Calculated properties

Crystal  Symmetry  System  Theory  Remark  Result
niningerite (MgS)  -  (1 1 0) surface plane, thickness t = 11.0 Å  PBEsol  -  surface energy γ 1.01 J m⁻²
triclinic K5Te3  P-1  P_Te defect (10-fold site), 1 out of 12  r²SCAN  doubtful: the moment doesn't fit the electron count, so bands are partly filled on this k-mesh  total magnetic moment per cell 2 μ_B; maximum local spin moment 1.293 μ_B
VO2(R)  -  (1 0 0) surface plane, thickness t = 6.9 Å  PBEsol  doubtful  mean NN distance 1.806 Å; geometric slab thickness excluding atomic radii 6.512 Å; shortest interatomic distance 1.759 Å
triclinic BiSbSeTe2  P1  -  PBEsol  -  computed energy separation between the highest filled and lowest empty states 0.169 eV